Calculated properties

compound; symmetry; functional; excess of the least direct gap over the band gap by DD-r2SCANH [eV]
calcium mercury oxide (CaHgO2); R-3m; DD-r2SCANH with spin-orbit coupling; 0.44
Sr2AgO2At; R-3m; DD-r2SCANH with spin-orbit coupling; 0.02
α-CdSO4; Pmn21; DD-r2SCANH with spin-orbit coupling; 0.37
CaTi(BO3)2; R-3; DD-r2SCANH; 0.00
hafnium tin oxide (HfSnO3); R-3; DD-r2SCANH with spin-orbit coupling; 0.99
calcium iodide (CaI2); P-3m1; DD-r2SCANH with spin-orbit coupling; 0.72
copper gallium chloride (CuGaCl4); P-42c; DD-r2SCANH with spin-orbit coupling; 0.04
BiSbBr6; P312; DD-r2SCANH with spin-orbit coupling; 0.00
sodium copper fluoride (Na3CuF4); P-3m1; DD-r2SCANH with spin-orbit coupling; 1.11
copper cadmium iodide (CuCdI3); P-31m; DD-r2SCANH with spin-orbit coupling; 0.12
HgAlF5; C2/c; DD-r2SCANH with spin-orbit coupling; 0.00
BaTa2O3(AsO4)2; R-3c; DD-r2SCANH with spin-orbit coupling; 0.00
CsVO2(OH)2; Fdd2; DD-r2SCANH with spin-orbit coupling; 0.00
Rb2PtAs2; Cmcm; DD-r2SCANH with spin-orbit coupling; 0.02
V2Si2O9; C2/c; DD-r2SCANH; 0.17
barium tantalum vanadium oxide (BaTa2V2O11); R-3m; DD-r2SCANH with spin-orbit coupling; 0.00
CaSbO2I; P21/m; DD-r2SCANH with spin-orbit coupling; 0.56
K2Ca2Si2O7; P-31m; DD-r2SCANH; 0.20
CaP2SO9; P21; DD-r2SCANH; 0.00
antiferrodistortive SrTiO3; -; DD-r2SCANH with spin-orbit coupling; 0.00
Mg2B2O5; P-1; DD-r2SCANH; 0.10
β-HfNI; -; DD-r2SCANH with spin-orbit coupling; 1.26
cubic perovskite RbMgF3; -; DD-r2SCANH with spin-orbit coupling; 0.04
cesium zinc oxide (Cs2ZnO2); I4/mmm; DD-r2SCANH with spin-orbit coupling; 0.05